formula & symmetry & theory & calculated TASK lowest direct band gap minus fundamental band gap [eV] \\
\hline
Au$_2$S$_3$ & C2, #5 & TASK & 0.15 \\
Mg2Ga2SeS4 & P-3m1 & TASK & 0.00 \\
Zn$_2$GeSiAs$_4$ & I$\bar{4}$, #82 & TASK & 0.22 \\
Ag2GaBO4 & I-4 & TASK & 0.34 \\
K4BeP2 & R-3m & TASK & 0.00 \\
Sc$_4$TeS$_5$ & C2/m, #12 & TASK & 0.00 \\
hexagonal GaYO$_3$ & P6$_3$cm, #185 & TASK & 0.00 \\
Cd3In2S6 & R3 & TASK & 0.00 \\
K2GeSe3 & P-1 & TASK & 0.09 \\
BaZn2O3 & Immm & TASK & 0.57 \\
InZn$_2$AgTe$_4$ & I$\bar{4}$2m, #121 & TASK & 0.00 \\
VYO$_4$ & I4$_1$/amd, #141 & TASK & 0.00 \\
Sn$_2$CdMgP$_4$ & I$\bar{4}$, #82 & TASK & 0.00 \\
B3 MgS & - & TASK & 0.45 \\
Ta$_4$Cu$_2$O$_{11}$ & C2/c, #15 & TASK & 0.20 \\
AlTe & P63/mmc & TASK & 1.13 \\